Calculations on the (10-12) surface plane of hexagonal SmAuGe (space group P63mc) (Au termination above Ge and 2 Sm) with DFT (r2SCAN) yield an E_vac − EF of 3.59 eV.
With r²SCAN+rVV10 with HSE06 band edges, we obtain for Sb on Se's site in 2H-WSe2 (space group P63/mmc) (in the growth that favours it most) a formation energy at the VBM for charge state 0 of 1.58 eV and a formation energy at the VBM for charge state -1 of 1.67 eV.
With PBE0, we obtain for a pair made of a vacant La site and a vacant O site in hexagonal lanthana (space group P-3m1) a (-/2-) charge transition level above the VBM of 4.81 eV and a (2-/3-) charge transition level above the VBM of 5.34 eV.
Calculations on a Si substitutional on B in orthorhombic CaMgB14 (space group Imma) (8h site at (0, 0.14, 0.38), under the most favorable growth conditions for the defect) with r²SCAN with HSE06 band edges yield a formation energy at the VBM for charge state +1 of 1.18 eV and a formation energy at the VBM for charge state 0 of 2.92 eV.